1. Sr₂NCl [Fd-3m]: GGA-PBEsol formation energy from the elements -1.49 eV per atom
2. YAlO₃ (yttrium aluminum oxide) [Pnma], +2% (100) biaxial strain: GGA-PBEsol hole eff. mass (directional harmonic avg.) 1.003 m_e, total energy per atom referenced to zero strain 9.112 meV per atom, mean in-plane stress σ∥ (positive = tensile) 7.165 GPa
3. C₈H₉FN₂O₃ [P-1]: LDA calculated lowest direct band-gap energy E_dir 3.149 eV
4. In₂Ga₃N₄Sb [Cm]: MACE-MPA-0 (machine-learned potential) formation energy from the elements -0.07 eV per atom
5. La₂As (lanthanum arsenide) [I4/mmm]: GGA-PBEsol formation energy from the elements -1.02 eV per atom
6. Ta4Hf5 [P-3m1]: HSE lowest zone-center optical phonon frequency (negative if imaginary) -40.65 1/cm
7. Zn6S2SeTe3 [P3m1]: GGA-PBEsol hole eff. mass (directional harmonic avg.) 0.220 m_e
8. C₁₂H₁₆CdN₂Te₈ [C2/m]: rVV10 (remark: without LO-TO splitting) highest phonon wavenumber at q = 0 (without LO–TO splitting) 3115 1/cm